Simulation summary

H-terminated Si(100)-(2×1) (one H per dimer atom), band of the rock of CH3 bonded to C (mixed with the rock of CH2 bonded to two C; rock of CH2 bonded to C and Si; the lower in wavenumber of 2 such; one mode per cell) at the reacting site after the step Si-H* + Si(nPr)(OMe)3 → Si-Si(nPr)(OMe)2* + MeOH, cell area 1.2 nm² by r²SCAN+rVV10 (remark: the product may have lower forms) -> portion of the band attributable to the stated motion 24 %
amorphous SiO2 with 4.1 OH per nm², band of the rock of CH3 bonded to Si (mixed with the antisymmetric Si-C stretch of CH3 bonded to Si; the 3rd highest in wavenumber of 3 such; 3 modes per cell) at the reacting site after the step O-H* + SiMe3(OEt) → O-SiMe3* + EtOH, 1.5 nm² cell by r²SCAN+rVV10 (remark: one small patch, and a learned potential made the glass; the product may have lower forms) -> portion of the band attributable to the stated motion 70 %